First-principles data

| crystal | symmetry | system | theory | remark | result |
|---|---|---|---|---|---|
| a-In–Ga–Zn–O with cation ratio In:Ga:Zn = 3:1:2 | - | Ga atom (bonded to 5 O; 2.49 Å from the defect) at an O vacancy with one H 2.8 Å away (charge -1; as H on metal; the missing O was bonded to 2 In, 1 Ga and 1 Zn; the metals nearest to the vacant site are In at 1.5 Å, In at 2.1 Å, Zn at 2.2 Å, Ga at 2.2 Å and Ga at 3.4 Å) | DFT-r2SCAN | such values missed their lab check; a learned potential made the glass; metals trap two of the electrons, and in HSE06 such forms are almost never as stable as charge +1 | ⁷¹Ga NMR quadrupolar coupling parameter C_Q -23.6 MHz; electric-field-gradient (EFG) asymmetry η 0.40 |
| SiO2 on polar GaN surfaces | - | N atom (bonded to 1 Si at 1.68 Å and 3 Ga at 1.98 to 2.04 Å; bonded to the added Si; 1.5 Å into the GaN from the interface at the Ga face (0001) of GaN) at a Ga dangling bond (backed by three N) with Si in place of the Ga (charge +2; 1.3 Å into the GaN from the interface at the Ga face (0001) of GaN) in a stack | PBEsol ΔSCF on HSE06 geometries | atoms' shifts narrowly missed their lab check; one small model of the interface | N 1s core-level shift relative to the mean binding energy inside defect-free GaN 1.37 eV; nitrogen 1s chemical shift excluding final-state screening, referred to the average photoemission line inside the GaN without the defect 1.12 eV; final-state contribution to the N 1s binding-energy shift relative to the mean line inside defect-free GaN 0.25 eV |
| β-Si3N4(0001) with surface densities of 6.0 nm⁻² for NH2 and 6.0 nm⁻² for NH | - | band of the twist of CH2 bonded to C and Ru (mixed with the rock of CH2 bonded to C and Ru; the higher in wavenumber of 2 such; one mode per cell) at the reacting site after the step Ru(dmbd)(CO)3 → Ru(dmbd)(CO)2* + CO (dmbd = 2,3-dimethylbutadiene), cell covering 1.5 square nanometres | DFT-PBEsol | such values missed their lab check in r2SCAN+rVV10; the product may have lower forms | harmonic vibrational wavenumber ν̃ 813 cm-1 |
| polar orthorhombic (Pca21) ZrO2 with Ga on 9.38% of the cation sites and V on 9.38% of the cation sites | - | stress-free, one quasi-random Zr26Ga3V3O64 cell, single domain, axis 1 the long one and 3 along the polarization as counted from fluorite | DFT-PBEsol | not checked against measurements | elastic modulus C44 65 GPa; elastic modulus C55 38 GPa; elastic modulus C66 69 GPa |
| Al5W | P6_322 | C_i-V_Al, Al vacancy on the 2d site | RPBE | not checked against measurements | formation energy above that of the most favorable C site, at the Al-rich extreme where the formation energy of a native defect falls to zero 1.40 eV; formation energy above that of the most favorable C site, at the W-rich extreme where the formation energy of a native defect falls to zero 0.92 eV; defect formation energy relative to the lowest-energy C site, with chemical potentials halfway between their extremes 1.16 eV |
| monoclinic HfO2(-111) hydroxylated to 2.3 bridged and 2.3 terminal OH groups/nm² | - | F atom (bonded to 2 Hf of the surface) of reacted ClF3 (split into ClF2 (on Hf) and F (on Hf)), adsorption density 0.76 nm⁻² | r2SCAN ΔSCF on r2SCAN+rVV10 geometries | not checked against measurements; other products may be lower | core-level F 1s binding-energy shift relative to F bonded to Cl in gaseous ClF3, a mean over 3 such atoms -3.29 eV; F 1s CLS, initial-state component, relative to F bonded to Cl in ClF3(g), 3-atom mean -2.04 eV; core-hole screening (final-state) term of the F 1s shift relative to F bonded to Cl in gaseous ClF3, a 3-atom average -1.25 eV |
| bare Ru(0001) surface | - | band of the Mo-O stretch of O bonded to Mo and Ru (one mode per cell) at the reacting site after the step MoO2Cl* → MoO2* + Cl* (earlier: MoO2Cl2 dissociates at its bond to Cl), cell covering 1.0 square nanometres | DFT-PBEsol | the product may have lower forms | mean length of the bonds involved in the stretch 1.807 Å |
| 4H-SiC | P63mc | Be on C's site, 4H polytype, charge +1, spin 3/2, on the quasi-cubic site of C, about C3v symmetry, nucleus: Si with 3 C at 1.85 Å and 1 Be at 2.11 Å, 2.11 Å from the atom with the most spin | PBEsol on HSE06 geometries | this charge is never the stable one; the isotropic part lacks core polarization | Fermi-contact hyperfine coupling a for silicon-29 -21.0 MHz; ²⁹Si anisotropic HFCC A_aniso (A∥ = A_iso + 2A_aniso) -11.7 MHz |